Computed values

We ran HISS on V_C near the SiO2/4H-SiC(1-100) interface (site bonded to 1 O + 3 Si, 4H-SiC region, 0.2 Å from interface 2) (remark: one site in one model; one charge is only metastable; the defect moves or rebonds away from this site; includes a wider rearrangement of the stack; the same calculation in HSE06 missed its lab check) and found that its transition level above valence band of 4H-SiC (0/-1) is 4.52 eV, its transition level above valence band of 4H-SiC (0/-2) is 4.30 eV and its transition level above valence band of 4H-SiC (-1/-2) is 4.08 eV.